Simulation summary

| formula | case | theory | remark | mean Cl-Y ICOHP (added Cl bonded to 3 Y) [eV] | mean Cl-Y bond order ICOBI (added Cl bonded to 3 Y) |
|---|---|---|---|---|---|
| bixbyite-type Y2O3(111) with 6.2 HCl per nm² adsorbed on the clean surface | periodic surface cell, 1.94 nm² in area | r²SCAN+rVV10 | a rebuilt layer, which a real surface needn't reach; from a provisional projection | -2.26 | 0.32 |